DFT-r2SCAN predicts that Sc5Ag4Zn (space group P4/mmm) (-1.5% uniaxial strain along [110]) has a lattice constant a of 3.353 Å, a lattice parameter c of 17.37 Å, a calculated density of 6.138 g/cm^3, a nearest-neighbor distance averaged over all atoms of 2.916 Å, a distance from zinc to the closest atom in its first coordination shell of 2.868 Å and a longest Zn–X distance (X = first-shell neighbor) of 2.895 Å.

DFT-r2SCAN gives Sc3In2N5 (space group Immm) a lattice constant a of 3.231 Å, a unit-cell parameter b of 4.581 Å, a lattice parameter c of 16.08 Å, a calculated density of 6.066 g/cm^3 and a nearest-neighbor distance averaged over all atoms of 2.253 Å.

DFT-r2SCAN gives TaIr2 (space group Cmmm) a lattice constant a of 3.933 Å, a unit-cell parameter b of 12.05 Å, a lattice parameter c of 3.870 Å, a calculated density of 20.47 g/cm^3, a nearest-neighbor distance averaged over all atoms of 2.726 Å and a distance from iridium to the closest atom in its first coordination shell of 2.703 Å.

DFT-r2SCAN predicts that BaCaSr2Zn2Bi4 (space group Cm) (+1.5% biaxial strain in the (001) plane) has a lattice constant a of 18.03 Å, a unit-cell parameter b of 4.847 Å, a lattice parameter c of 7.910 Å, a calculated density of 6.348 g/cm^3, a nearest-neighbor distance averaged over all atoms of 3.059 Å and a distance from calcium to the closest atom in its first coordination shell of 3.184 Å.

HSE06+D3 predicts that C9H9NO2 (space group P-1) (+2.4% biaxial strain in the (001) plane) has a lattice constant a of 7.473 Å, a unit-cell parameter b of 8.317 Å, a lattice parameter c of 8.148 Å, a calculated density of 1.402 g/cm^3, a nearest-neighbor distance averaged over all atoms of 1.132 Å and a distance from nitrogen to the closest atom in its first coordination shell of 1.010 Å.

DFT-r2SCAN gives CVMo (space group P3m1) a lattice constant a of 2.974 Å, a lattice parameter c of 13.74 Å, a calculated density of 7.522 g/cm^3 and a nearest-neighbor distance averaged over all atoms of 2.063 Å.

DFT-PBEsol gives Co8BC3 (space group C2/m) (no spin) a lattice constant a of 8.456 Å, a unit-cell parameter b of 5.746 Å, a lattice parameter c of 6.049 Å, a calculated density of 8.083 g/cm^3 and a nearest-neighbor distance averaged over all atoms of 1.878 Å.

DFT-HSE06 predicts that Zn4S3Te (space group R3m) (at 6 GPa) has a lattice constant a of 3.860 Å, a lattice parameter c of 37.95 Å, a calculated density of 4.936 g/cm^3, a nearest-neighbor distance averaged over all atoms of 2.324 Å, a distance from sulfur to the closest atom in its first coordination shell of 2.271 Å and a longest S–X distance (X = first-shell neighbor) of 2.333 Å.